DFT results

compound; symmetry; case; functional; remark; result
ordered InAs0.8Sb0.2 (100) surface; Imm2; d_slab = 6.6 Å; r²SCAN; -; calculated smallest direct gap 0.872 eV
TaPt2Se6; P-3m1; Bi_{Ta} center, 1/4 substitution; r²SCAN; -; density of states within about 0.4 eV of the Fermi level 0.190 states/eV per atom
RuFeTe4; P2/m; neutral Fe vacancy, 24-atom cell, from the pure elements; HSE06; doubtful: it includes the strain energy of another functional's geometry; defect formation energy 1.60 eV
ordered MgTe0.5S0.5; Cmmm; -; HSE06; doubtful: the cell and its end members may not have kept one structure; energy of mixing from MgTe and MgS in the P42/mnm structure 25.03 meV/atom
FeCr2Se4 (010) surface; C2/m; d_slab = 7.2 Å; HSE12; -; ionization potential 5.69 eV
ordered In0.875Ga0.125Se0.5S0.5; P1; Br_{Se} center (site 1 of 4), 1/8 substitution; r2SCAN+D3(BJ); doubtful: the moment doesn't fit the electron count, so bands are partly filled on this k-mesh; "net spin moment of the cell 0.778 μB; largest spin moment on one atom 0.061 μB"
beta-RbCO2; -; V_{O}^{0} center (site 1 of 2), 32-atom supercell; PBEsol0; doubtful; calculated widest gap near the Fermi level 3.033 eV
SrCuBi; P4/nmm; -; r²SCAN; -; energy of formation -0.57 eV per atom
Ni5O8; C2/m; -; r²SCAN; not the ground state; energy of formation -1.02 eV per atom
BaIn2As2; P2/m; C_{As} center (site 2 of 4), 1/16 substitution; r²SCAN; -; "lattice constant a 10.26 Å; lattice constant b 4.309 Å; lattice constant c 13.37 Å; mean distance from the doped site to its 3 nearest neighbours 2.324 Å; change in volume per atom -2.180 %"
MoCuAl4; I4/mmm; Ge_{Al} center, 1/16 substitution; BEEF-vdW; doubtful: it includes the strain energy of another functional's geometry; substitution energy 0.44 eV
SrPtGa3 (100) surface; Cmcm; d_slab = 12.6 Å; GAM; doubtful; density of states within about 0.2 eV of the Fermi level 0.385 states/eV per atom
Au4Ag2Li2Cd; C2/m; -; PET-OMAD-S (machine-learned potential); -; "shear modulus (Hill average) 30.84 GPa; Young's modulus (Hill average) 83.85 GPa; highest zone-centre vibration of the computed cell 332.7 cm⁻¹; energy of mixing from Au4Ag2Li3 and Au4Ag2Cd3 in the C2/m structure -13.48 meV/atom; Poisson's ratio (Hill average) 0.359; longitudinal speed of sound in a polycrystal 3.325 km/s"
MgH6Cu3O6Cl2; P-3m1; -; HSE06; doubtful; calculated widest gap near the Fermi level 3.803 eV
SrSc2O4; Fd-3m; neutral O vacancy, 56-atom cell; GGA-PBEsol; -; "mean outward shift of the defect site's first shell of neighbours 0.063 Å; largest shift of a host atom 0.113 Å"
Zn2Si2P3As; C2; Se substituting for As, 1 in 4; r²SCAN; -; substitution energy 0.73 eV
W3ReS2Se6; Pm; Ta_{W} center (site 2 of 3), 1/6 substitution; r2SCAN+D3(BJ); -; "lattice constant a 5.676 Å; lattice constant b 3.293 Å; lattice constant c 12.60 Å; mean distance from the doped site to its 6 nearest neighbours 2.504 Å; change in volume per atom -0.733 %"
AgCd2AlS4; I-42m; -; GGA-PBEsol; -; "elastic constant C44 26.46 GPa; highest zone-centre vibration of the computed cell 423.1 cm⁻¹; Poisson's ratio (Hill average) 0.369; longitudinal speed of sound in a polycrystal 4.556 km/s; transverse speed of sound in a polycrystal 2.073 km/s; elastic Debye temperature 245.8 K"
ordered In2Se0.75S0.25; Cm; -; GGA-PBEsol; -; "density 6.468 g/cm³; mean distance to the nearest neighbour 2.819 Å; lattice constant a 8.050 Å; lattice constant b 11.95 Å; lattice constant c 6.652 Å; β of the conventional cell 107.6 °"
TaMoC2; P-3m1; V_{Mo}^{0} center, 36-atom supercell; r2SCAN+SOC; -; density of states within about 0.4 eV of the Fermi level 0.557 states/eV per atom
Ru5Rh2Al7; P2/m; -; r²SCAN; -; density of states within about 0.4 eV of the Fermi level 0.565 states/eV per atom
Ru2Ir3Zn (110) surface; P4/mmm; d_slab = 7.6 Å; r²SCAN; -; density of states within about 0.2 eV of the Fermi level 1.081 states/eV per atom
SrCuAsF; P4/nmm; -; HSE06; -; density of states within about 0.2 eV of the Fermi level 0.252 states/eV per atom
MgZr2Pt; P4mm; (110) surface, 9.4 Å film; r²SCAN; -; surface energy 1.54 J/m²